Calculated properties

one W atom on suspended graphene with a H-saturated double vacancy, each of its 4 edge atoms bearing one H by RPBE on r²SCAN+rVV10 geometries (remark: the same calculation in r2SCAN+rVV10 missed its lab check; a lower state that displaces an atom of the sheet isn't counted) => maximum binding energy over all sites, relative to the free atom (positive = bound) 0.32 eV, energy at the most stable site relative to an adatom on the pristine sheet -0.27 eV
single vanadium adatom on suspended monolayer GaS without defects by HSE06+rVV10 on r²SCAN+rVV10 geometries (remark: the same calculation in r2SCAN+rVV10 missed its lab check) => maximum binding energy over all sites, relative to the free atom (positive = bound) 2.00 eV, energy of the transition state for crossing the sheet, with the free atom as zero -0.41 eV
single Ta atom on freestanding pristine monolayer 1T-ZrS2 by r²SCAN+rVV10 (remark: this method missed its lab check; may not be converged) => maximum binding energy over all sites, relative to the free atom (positive = bound) 5.79 eV, energy of the transition state for crossing the sheet, with the free atom as zero -3.85 eV, adsorption energy at the most stable site relative to bulk Ta, negative if more stable than the bulk 2.52 eV, E_f of the penetration transition state (μ_Ta = bulk Ta) 4.46 eV
single Zn atom on freestanding pristine monolayer 1T-PtSe2 by r²SCAN+rVV10 (remark: this method missed its lab check; may not be converged) => maximum binding energy over all sites, relative to the free atom (positive = bound) 0.89 eV, energy of the transition state for crossing the sheet, with the free atom as zero 1.17 eV, adsorption energy at the most stable site relative to bulk Zn, negative if more stable than the bulk 0.80 eV, E_f of the penetration transition state (μ_Zn = bulk Zn) 2.86 eV
one Zr adatom on a free-standing one-layer h-BN sheet with a single B vacancy whose 3 rim atoms are O in place of the host atoms by HSE06+rVV10 on r²SCAN+rVV10 geometries (remark: the same calculation in r2SCAN+rVV10 missed its lab check) => maximum binding energy over all sites, relative to the free atom (positive = bound) 1.76 eV, energy at the most stable site relative to an adatom on the pristine sheet -0.65 eV
Cu (space group #225), interstitial C paired with Ag substituting for Cu, cell with 108 lattice sites, defect–defect distance 2.16 Å, 4 bridging host atoms, C 5-fold coordinated to Cu by PBEsol on rescaled r²SCAN geometries (remark: not checked against measurements) => E_b (positive if bound) -0.446 eV
one Rh atom on free-standing 1L 1H-MoS2 with a 21.8°-misoriented 5-7 tilt boundary with Mo-Mo bonds by HSE06+rVV10 on r²SCAN+rVV10 geometries (remark: the same calculation in r2SCAN+rVV10 missed its lab check) => maximum binding energy over all sites, relative to the free atom (positive = bound) 4.93 eV, energy of the transition state for crossing the sheet, with the free atom as zero -3.67 eV, energy at the most stable site relative to an adatom on the pristine sheet -2.29 eV, ΔE_TS for passing through the sheet (ref. adatom on pristine sheet) -1.03 eV
single Ni atom on free-standing graphene with a single C vacancy (biaxial tension, 6%) by RPBE on r²SCAN+rVV10 geometries (remark: the same calculation in r2SCAN+rVV10 missed its lab check) => maximum binding energy over all sites, relative to the free atom (positive = bound) 6.82 eV, energy at the most stable site relative to an adatom on the pristine sheet -5.39 eV
lone Li atom on a free-standing graphene sheet with a 555777-type double vacancy by RPBE on r²SCAN+rVV10 geometries (remark: the same calculation in r2SCAN+rVV10 missed its lab check) => maximum binding energy over all sites, relative to the free atom (positive = bound) 2.22 eV, energy of the transition state for crossing the sheet, with the free atom as zero 0.74 eV, energy at the most stable site relative to an adatom on the pristine sheet -1.19 eV, ΔE_TS for passing through the sheet (ref. adatom on pristine sheet) 1.77 eV
Ru (space group #194), interstitial C paired with Al substituting for Ru, cell with 96 lattice sites, defect–defect distance 2.07 Å, 2 bridging host atoms, C 5-fold coordinated to Ru by RPBE on rescaled r²SCAN geometries (remark: not checked against measurements; the interaction reaches far, so further shells and periodic images may matter) => E_b (positive if bound) 0.053 eV
lone gold (Au) atom on free-standing pristine monolayer 1H-MoS2, lattice stretched 4% in both in-plane directions by r²SCAN+rVV10 (remark: this method missed its lab check) => maximum binding energy over all sites, relative to the free atom (positive = bound) 1.07 eV, energy of the transition state for crossing the sheet, with the free atom as zero 1.93 eV, adsorption energy at the most stable site relative to bulk Au, negative if more stable than the bulk 2.74 eV, E_f of the penetration transition state (μ_Au = bulk Au) 5.74 eV
Co (space group #225), Mn_Co–Mn_Co defect pair, 108-atom host supercell by r²SCAN (remark: this method missed its lab check on indium's pairs in Cu and Ag; r2SCAN overstates cobalt's moment) => binding energy of the lowest-energy configuration found (positive = attractive) 0.000 eV